First-principles data

1. Si(111) surface whose outermost atoms are each bonded to one terminal H, ordered monolayer of the alkyne C10H18 (Si-H* + R-C≡CH → Si-CH=CHR*, R = octyl), 3.91 molecules/nm², 2 per cell: r2SCAN+rVV10 on rev-vdW-DF2 geometries (remark: not checked against measurements) per-molecule reaction energy ΔE$_{r}$ (from the uncoated surface and gaseous reactant, ΔE$_{r}$ < 0 favorable) -2.72 eV
2. amorphous In-Ga-Zn oxide (In:Ga:Zn = 4:2:3), Zn atom (neighbours O at 1.94, 2.02, 2.03, 2.15 and 2.31 Å; nearest metal In at 2.94 Å; 2.32 Å from the defect) at interstitial H (charge +1; as a hydroxyl; nearest metals Zn at 2.3 Å, In at 2.4 Å, Ga at 2.5 Å, Zn at 2.7 Å and In at 3.0 Å): LAK on r2SCAN geometries (remark: such values missed their lab check; a learned potential made the glass; includes a lasting rearrangement of the glass; the sign means little, as η is near 1) zinc-67 quadrupolar coupling C_Q 18.7 MHz, EFG tensor asymmetry 0.97
3. reaction Si$_{2}$H$_{6}$(g) + e⁻ → SiH$_{3}$⁺(g) + SiH$_{3}$(g) + 2e⁻: r2SCAN-D4//ωB97X-D3(BJ) (remark: not checked against measurements) E$_{th}$ (thermochemical, 0 K) 11.35 eV
4. slab model of the tetragonal Hf$_{0.5}$Zr$_{0.5}$O$_{2}$ (110) surface (P42/nmc, free-standing, 2 cation layers), indexed using lattice parameters 3.6, 3.6 and 5.2 Å, Hf planes alternating with Zr planes, 2 exchange(s) of type O → 2 F per 26 Å² on each of the two surfaces: HSE06 on r2SCAN+rVV10 geometries (remark: not checked against measurements; the film left that phase as it relaxed, and what it became depends on the search; the k-mesh can miss a band edge) mean ionization potential (IP) of the top and bottom surfaces 8.62 eV, EA (average of both surfaces) 2.75 eV, computed band gap E$_{g}$ (counting any surface states) 5.88 eV
5. C at the Σ7 (111) twist grain boundary in fcc Cu, GB solute coverage = 0.86 atoms nm⁻²: RPBE (remark: the same calculation in r2SCAN missed its lab check) solute segregation energy from its most stable site in bulk Cu to the most favourable segregation site (negative for exothermic segregation) -0.46 eV
6. two-atom system of uncharged O and Ga in free space, lowest-energy state found, classical scattering from the repulsive branch, as a function of c.m. collision energy: scalar-relativistic MP2 (remark: not checked against measurements) cross section for momentum transfer at an energy of 100 eV 2.34 Å², cross section for momentum transfer at an energy of 300 eV 1.34 Å², cross section for momentum transfer at an energy of 1000 eV 0.636 Å²
7. unsupported 8-cation-layer HfO$_{2}$ (110) slab cleaved from the monoclinic P21/c phase, uncapped, lattice free to relax in plane, pre-relaxation areas: r2SCAN+rVV10 (remark: not checked against measurements) surface energy γ (mean of both faces) 1.86 J m⁻², relative energy with the bulk monoclinic (P21/c) phase set to zero 551.1 meV per cation, vacuum-level difference ΔE$_{vac}$ between the two sides (absolute value) 0.01 eV
8. non-crystalline InGaZnO$_{4}$ formed by cooling at 3 kelvin per picosecond, Ga atom (bonded to 4 O at 1.83 to 1.88 Å) (the lower in coupling of 2 such), quenched sample no. 7, free of defects: r2SCAN with semicore states (remark: such values missed their lab check; a learned potential made the glass) ⁷¹Ga quadrupolar coupling constant C_Q -6.4 MHz
9. bare Ru(0001) surface, reaction MoCl5 → MoCl4* + Cl* at a full inhibitor layer of butanal (bound by butanal → C4H7O* + ½ H2; 3.8 per nm²), lateral cell area: 1.57 nm²: r2SCAN+rVV10 (remark: not checked against measurements; the inhibitors move aside, over an unknown barrier) ΔE$_{r}$ for forming the adsorbed products from the non-interacting reactants -2.44 eV
10. amorphous In-Ga-Zn-O (In:Ga:Zn = 10:1:1), In atom (bonded to 6 O; 2.82 Å from the defect) at interstitial H (charge +1; as a hydroxyl; nearest metals Zn at 2.2 Å, In at 2.6 Å, In at 2.7 Å, In at 2.8 Å and In at 2.9 Å): r²SCAN (remark: not checked against measurements; a learned potential made the glass; without the cell's charged background, about 0.2 eV higher per unit of positive charge; with the core hole its sign may differ) initial-state contribution to the In 1s binding energy shift from the average over In atoms in the defect-free film 0.28 eV, defect-induced initial-state shift in the In 1s binding energy of the same atom 0.24 eV
11. ideal flat Si-terminated NiSi(001) surface in the MnP-type phase, free of adsorbates, (Ni) subsurface layer 0.59 Å below the top layer as cut, p(1×1) cell: r²SCAN (remark: the bare face reconstructs in a wider cell) surface interlayer relaxation Δd$_{12}$/d$_{0}$ (negative for contraction) -23.7 %
12. amorphous In-Ga-Zn-O (In:Ga:Zn = 1:4:1), O atom (bonded to 1 In and 3 Ga; 3.99 Å from the defect) at an O vacancy (charge 0; the missing O was bonded to 3 Ga; nearest metals Ga at 1.4 Å, Ga at 1.6 Å, Ga at 2.1 Å, Ga at 2.8 Å and Ga at 3.4 Å): LAK on r2SCAN geometries (remark: such values missed their lab check; a learned potential made the glass) ¹⁷O quadrupolar coupling constant C_Q 2.38 MHz